Computed values

Q: What does r2SCAN+rVV10 give for the PtSe$_{2}$ (0001) (P$\bar{3}$m1)/Zn (0001) (P6$_{3}$/mmc) interface?
A: The work of separation is 0.532 J/m², the minimum interfacial distance is 2.72 Å and the work function difference (film minus the substrate) is 0.700 eV.

Task: estimate the r2SCAN+rVV10 result for Im-3m Li(100) on Pm-3m SrMg(100).
Answer: work of separation 1.11 J/m², minimum interfacial distance 2.79 Å and work function difference (film minus the substrate) -0.259 eV

Task: estimate the r2SCAN+rVV10 result for Imm2 Cu2SnTe3(010) on Pm-3m HoHg(100), fit 3.
Answer: work of separation 2.53 J/m², minimum interfacial distance 2.80 Å and work function difference (film minus the substrate) 1.20 eV

Q: What does r2SCAN+rVV10 give for the KF (100) (Fm$\bar{3}$m)/CaCd$_{2}$As$_{2}$ (0001) (P$\bar{3}$m1) interface?
A: The work of separation is 0.468 J/m², the minimum interfacial distance is 2.39 Å and the interface dipole potential is -1.53 eV.

Task: estimate the r2SCAN+rVV10 result for F-43m GaAs(110) on Amm2 BaTiO3(010).
Answer: work of separation 1.14 J/m², minimum interfacial distance 1.97 Å and interface dipole potential 1.65 eV

Q: What does r2SCAN+rVV10 give for the Mo$_{3}$Ge (111) (Pm$\bar{3}$n)/Ru (0001) (P6$_{3}$/mmc) interface?
A: The work of separation is 5.03 J/m², the minimum interfacial distance is 2.50 Å and the work function difference (film minus the substrate) is -1.10 eV.

Q: What does r2SCAN+rVV10 give for the LaOF (001) (P4/nmm)/IrP$_{3}$ (100) (Im$\bar{3}$) interface?
A: The work of separation is 0.560 J/m², the minimum interfacial distance is 1.73 Å and the interface dipole potential is 0.327 eV.

Task: estimate the r2SCAN+rVV10 result for P-3m1 PtTe2(0001) on P63/mmc MoS2(0001) (remark: this method failed a lab check: work of separation).
Answer: work of separation 0.298 J/m²